* gaseous Mo(CO)5(PH3)⁻, doublet, anion of: pentacarbonyl(phosphine)molybdenum: ωB97X-D3(BJ) (remark: the ion is at best metastable) largest carbon–molybdenum–phosphorus bond angle 180 deg